Calculated properties

Formula, Case, Functional, Remark, "Open-circuit LA velocity along c, v_L^D [km s⁻¹]"
"(Be, Si)-codoped w-GaN with Be on 4.17% and Si on 4.17% of cation sites", "stress-free, one quasi-random Ga44Be2Si2N48 cell", r²SCAN+rVV10, not checked against measurements, 8.33
"(Ca, Zr)-codoped w-GaN with Ca on 16.7% and Zr on 16.7% of cation sites", "(0001) film at +2% biaxial strain, one quasi-random Ga32Ca8Zr8N48 cell", r²SCAN+rVV10, not checked against measurements, 6.42